{"compound": "non-crystalline SiZrCaON (26 at.% Si, 5 at.% Zr, 4.6 at.% Ca, 59.9 at.% O and 4.5 at.% N)", "method": "DFT (r2SCAN)", "remark": "a learned potential made the glass", "zero-frequency dielectric constant": 6.77}
{"compound": "non-crystalline AlBON (28.8 at.% Al, 15.5 at.% B, 34 at.% O and 21.7 at.% N)", "method": "DFT (r2SCAN)", "remark": "a learned potential made the glass", "zero-frequency dielectric constant": 7.56}
{"compound": "non-crystalline SiMgON (22.9 at.% Si, 19.5 at.% Mg, 42 at.% O and 15.5 at.% N)", "method": "DFT (r2SCAN)", "remark": "a learned potential made the glass", "zero-frequency dielectric constant": 8.22}
{"compound": "non-crystalline ITO (In:Sn = 72:28)", "method": "DFT (r2SCAN)", "remark": "a learned potential made the glass", "zero-frequency dielectric constant": 15.1}
{"compound": "non-crystalline tin germanium indium oxide (Ge/(Sn+Ge+In) = 0.25, In/(Sn+Ge+In) = 0.14)", "method": "DFT (r2SCAN)", "remark": "a learned potential made the glass", "zero-frequency dielectric constant": 14.0}
{"compound": "non-crystalline Ge–Si–Se–S (5 at.% Ge, 26 at.% Si, 56 at.% Se and 13 at.% S)", "method": "DFT (r2SCAN)", "remark": "a learned potential made the glass", "zero-frequency dielectric constant": 6.60}
{"compound": "non-crystalline tantalum zirconium oxide (Zr/(Ta+Zr) = 0.26)", "method": "DFT (r2SCAN)", "remark": "a learned potential made the glass", "zero-frequency dielectric constant": 21.0}
{"compound": "non-crystalline hafnium yttrium oxide (Y/(Hf+Y) = 0.27)", "method": "DFT (r2SCAN)", "remark": "a learned potential made the glass", "zero-frequency dielectric constant": 18.8}